Calculated properties

Q: What does evGW@r²SCAN give for monoclinic SnPtS2Se2 [C2/m]?
A: The calculated band gap E_g is 1.41 eV.

Q: What does DD-RSH-CAM give for MgZn5S3Se3 [P3m1] (+2.4% biaxial strain in the (0001) plane, other dimensions held)?
A: The calculated direct band gap is 3.265 eV.

Task: estimate the mBEEF result for gamma-Ge3N4 [Fd-3m].
Answer: volume per atom 9.8 A^3/atom

Q: What does HSE06 give for tetragonal Zr2Si [I4/mcm]?
A: The electronic density of states near the Fermi level (within about 0.4 eV) is 0.354 states/eV per atom and the Γ-point frequency of the computational cell's topmost phonon branch is 338.3 1/cm.

Task: estimate the PET-OMAD-S+D3(BJ) (machine-learned potential) result for monoclinic Cu4Zr2Se3S3 [Cm].
Answer: volume per atom 18.1 A^3/atom

Q: What does PBEsol give for W4TiC5 [Amm2]?
A: The Debye characteristic temperature from elastic data is 621.8 K.

Q: What does r2SCAN give for monoclinic Mg3Zn3S2Te3Se [Cm] (uniaxially strained by +2% along [010])?
A: The volume per atom is 26.6 A^3/atom.

Task: estimate the r2SCAN result for monoclinic B3PAsSb [Cm].
Answer: crystal density 5.035 g cm⁻³, mean distance to the closest neighbouring atom 2.029 Å, unit-cell edge length a 11.38 Å, lattice parameter b 3.426 Å, c-axis lattice parameter 4.866 Å and lattice angle β of the conventional cell 115.3 °

Task: estimate the PBEsol result for orthorhombic Ce2Ru2Zn [Immm] (in the unit cell of La2Ru2Zn) (remark: without LO-TO splitting).
Answer: ω_max(Γ) 231 1/cm

Q: What does optB86b-vdW give for orthorhombic SiTe2 [Ibam] (at 6 GPa)?
A: The electronic density of states near the Fermi level (within about 0.2 eV) is 0.231 states/eV per atom.

Q: What does PBEsol give for orthorhombic TaW2MoSi8 [Cmmm]?
A: The formation energy from the elements is -0.50 eV/atom.

Q: What does r2SCAN give for tetragonal MgZnO2 [P-4m2] ((001) in-plane biaxial strain of -4.5%)?
A: The E(ε) − E(0) is 19.76 meV/atom and the mean biaxial stress (tension positive) is -6.103 GPa.

Task: estimate the LDA result for rhombohedral CuSiAsTe [R3m].
Answer: electronic density of states near the Fermi level (within about 0.2 eV) 0.279 states/eV per atom and mean carrier speed at the Fermi energy 4.165 10⁵ m/s

Task: estimate the GLLB-SC result for tetragonal ZnSiN2 [I-42d].
Answer: CBM effective mass 0.33 m0

Q: What does PET-OMAD-S (machine-learned potential) give for monoclinic Ta3WCN3 [Pm]?
A: The bulk modulus is 328 GPa.

Task: estimate the LDA result for Ca2MgTe3 [P-3m1].
Answer: volume per atom 28.2 A^3/atom

Task: estimate the r2SCAN result for trigonal TaTi2SiC4 [P3m1] (at 4.5 GPa) (remark: without LO-TO splitting).
Answer: ω_max(Γ) 766 1/cm

Q: What does MS-PBEl give for cubic TiIrCoAl [F-43m] (at 4 GPa)?
A: The volume per atom is 13.2 A^3/atom.

Q: What does PBEsol give for orthorhombic Rh2Ru [Immm]?
A: The formation energy from the elements is 0.01 eV/atom.

Task: estimate the r²SCAN+D3(BJ) result for trigonal BaSr2S3 [P-3m1].
Answer: volume per atom 28.9 A^3/atom

Task: estimate the PBEsol result for BeO [P42/mnm] (+2% biaxial strain in the (110) plane).
Answer: E(ε) − E(0) 7.703 meV/atom and mean biaxial stress (tension positive) 8.993 GPa

Experimentally, Si0.5Ge0.5 (alloy, amorphous) has an optical gap of 1.45 eV (film, hydrogenated a-Si,Ge:H, about 50 at.% Ge, glow discharge, Tauc plot).
Q: What does M05 give for trigonal SiGe [P-3m1] ((0001) biaxial strain, ε_∥ = +1.5%, ε_⊥ = 0)?
A: The calculated band gap E_g is 1.48 eV.

Q: What does LDA give for Cu2ZnSnSe2Te2 [Fmm2]?
A: The volume per atom is 25.2 A^3/atom.

Q: What does LDA give for hexagonal Ir3Ni [P-6m2]?
A: The electronic density of states near the Fermi level (within about 0.2 eV) is 1.343 states/eV per atom and the mean carrier speed at the Fermi energy is 3.484 10⁵ m/s.